{"compound": "InGaZnO4 in the amorphous state", "system": "O atom (bonded to 1 In, 2 Ga and 1 Zn; 3.75 Å from the defect) at an O vacancy (charge 0; the missing O was bonded to 1 In, 1 Ga and 1 Zn; nearest metals In at 1.4 Å, Ga at 1.6 Å, Zn at 2.3 Å, Zn at 2.8 Å and Zn at 3.0 Å)", "method": "HSE06 on r2SCAN geometries", "remark": "such values missed their lab check; a learned potential made the glass", "C_Q(¹⁷O) [MHz]": -3.44}
{"compound": "Q³ α-cristobalite SiO2(101) surface (4.9 SiOH nm⁻²)", "system": "band of the O-H stretch of weakly hydrogen-bonded OH bonded to Si (one mode per cell) at the reacting site after the step O-H* + GaMe3 → O-GaMe2* + CH4, 1.6 nm² cell", "method": "DFT-PBEsol", "remark": "not checked against measurements; the product may have lower forms; rough, from few k-points", "per-cell infrared absorption intensity summed over x and y in the surface plane [km/mol]": 1700}